triclinic VZn2BiO6 (space group P-1) by DFT-r2SCAN → elastic stiffness C44 25.0 GPa, elastic stiffness C55 30.9 GPa, elastic stiffness C66 37.3 GPa, elastic stiffness C14 1.6 GPa, elastic stiffness C15 9.5 GPa, elastic stiffness C16 -6.1 GPa
hexagonal Al2Rb3H9 (space group P6_3/mmc) by DFT-r2SCAN → G-modulus 10.6 GPa, Young's modulus 26.4 GPa, Poisson's ratio ν 0.24, crystallographic density D_x 2.41 g/cm^3, modulus of hydrostatic compression 17.2 GPa, elastic anisotropy (universal index) 0.16
double perovskite NdSr2SbO6 by DFT-r2SCAN → bulk modulus K 136 GPa
hexagonal MgRb6O4 (space group P6_3mc) by DFT-r2SCAN → m*_DOS (electrons) 0.51 m_e, CB effective density of states at 300 K 9e+18 cm^-3, CB1–CB2 separation 1.24 eV, effective mass (holes) 3.8 m_e, valence band DOS mass 3.5 m_e, valence-band effective DOS at 300 K 1.6e+20 cm^-3